{"formula": "O'3-NaNiO₂", "case": "neutral O self-interstitial (Oᵢ), 36-atom supercell", "xc": "PBE", "cell spin magnetic moment [μB]": 9, "max. atomic spin moment m_s [μB]": 0.930}
{"formula": "ordered In₀.₅Al₀.₅P", "case": "film with its surfaces parallel to the (112̄0) planes, film thickness ~8 Å, {110}-oriented with respect to the parent cubic axes, As in place of the outermost P", "xc": "PBE", "theoretical energy band gap [eV]": 1.46}